First-principles data

- In2Ga4AlP7 in Imm2, +1% strain applied along the [100] axis: PBEsol (remark: doubtful) relative permittivity εr (electronic contribution, averaged over directions) 10.55, long-wavelength index of refraction (isotropic average) 3.248
- Mg3Zn2O5 in C2/m: r²SCAN+D4 relative permittivity εr (electronic contribution, averaged over directions) 3.608, long-wavelength index of refraction (isotropic average) 1.899
- Rb2TiBr2Cl4 in I4/mmm: r²SCAN+D3(BJ) relative permittivity εr (electronic contribution, averaged over directions) 3.445, long-wavelength index of refraction (isotropic average) 1.856, signed birefringence (nε − nω) 0.083
- Mg2ZnCdSe4 in Cm: r²SCAN+D3(BJ)-ATM relative permittivity εr (electronic contribution, averaged over directions) 5.203, long-wavelength index of refraction (isotropic average) 2.281
- K5PS in P4/mmm: PBEsol (remark: doubtful) relative permittivity εr (electronic contribution, averaged over directions) 5.193, long-wavelength index of refraction (isotropic average) 2.279
- BaSrCl4 in R-3m: r2SCAN relative permittivity εr (electronic contribution, averaged over directions) 2.776, long-wavelength index of refraction (isotropic average) 1.666, signed birefringence (nε − nω) 0.001
- BeZn2CdSe4 in P-42m: LDA (remark: doubtful) relative permittivity εr (electronic contribution, averaged over directions) 7.293, long-wavelength index of refraction (isotropic average) 2.701
- CdHgZn2S4 in I-42m: PBEsol (remark: doubtful) relative permittivity εr (electronic contribution, averaged over directions) 7.146, long-wavelength index of refraction (isotropic average) 2.673
- ZrNb3O6 in R-3: r2SCAN relative permittivity εr (electronic contribution, averaged over directions) 6.374, long-wavelength index of refraction (isotropic average) 2.525
- Mg2Si2PAs3 in C2: AM05 (remark: doubtful) relative permittivity εr (electronic contribution, averaged over directions) 9.726, long-wavelength index of refraction (isotropic average) 3.119
- wurtzite-stannite Cu2CdSiS4, P = 2.5 GPa: r²SCAN+D3(BJ)-ATM relative permittivity εr (electronic contribution, averaged over directions) 6.760, long-wavelength index of refraction (isotropic average) 2.600
- NaHgSbO4 in I-4: PBEsol (remark: doubtful) relative permittivity εr (electronic contribution, averaged over directions) 3.828, long-wavelength index of refraction (isotropic average) 1.957